DFT results

Compound, Space group, System, Functional, Result
manganese dibromide, P-3m1, -, r²SCAN+U, magnetization M 0.00 μB/atom
CaMgN₄Si₂, Pc, -, r²SCAN, magnetization M 0.00 μB/atom
LiNaO₄Tc, Imma, -, r²SCAN, largest atom-resolved magnetic moment 0.48 μ_B; saturation magnetization 0.14 T; energetic preference for ferromagnetism over the lowest-lying alternative ordering 14 meV per magnetic atom
NiP₄Si₃, I-42m, -, PBE, bulk modulus B0 103 GPa
LiRbSn₂, Fd-3m, -, r²SCAN, mean atomic volume 36.2 Å³/atom
F₇GeLiMn, P3, -, r²SCAN+rVV10, mean atomic volume 11.1 Å³/atom
AlV₃Zr₂, P6₃/mmc, "double counting: fixed, kelvin: 600", PBEsol+DMFT at 600 K with a fixed double counting, "percentage of magnetic-ion-derived states at the poorer edge of the DMFT gap Eg, reported as 0 if Eg is zero or set by a wide band 0.0 %"
Ti3AlC, Pm-3m, -, PBE, mean atomic volume 14.6 Å³/atom
HgCdO2, C2/m, -, r²SCAN+rVV10, ρ_calc 9.53 g/cm³; ΔE vs. competing phases -13 meV/atom; cohesive energy 2.84 eV per atom
Cl₃₁Cs₇Th₆, R-3, -, HSE06, "computed smallest direct band-gap energy Eg,dir 4.83 eV"
Ge₃I₆Si, P3m1, -, r²SCAN+rVV10, ρ_calc 4.91 g/cm³; ΔE vs. competing phases 54 meV/atom; cohesive energy 2.81 eV per atom
BaFe₂OSe₂, Pmmn, -, "r²SCAN linear response, mean field", Néel temperature in the mean-field approximation (linear response) 747 K
Na₁₃Ni₇O₂₀, P2/m, -, r²SCAN+U, mean atomic volume 10.0 Å³/atom
FSbSrTc, P4/nmm, -, r²SCAN, ρ_calc 6.50 g/cm³; ΔE vs. competing phases 102 meV/atom; cohesive energy 4.66 eV per atom; density of states at the Fermi level 0.31 per eV per atom
AlAs₂O₆Tl, P2₁, -, r²SCAN+rVV10, ΔHf -1.73 eV per atom
Rb2CoMnS4, C2, -, r²SCAN, mean atomic volume 26.6 Å³/atom